First-principles data

DFT-HSE06 run on ordered HgSe0.5Te0.5 (R3m, No. 160) finished: calculated E_gap = 0.00 eV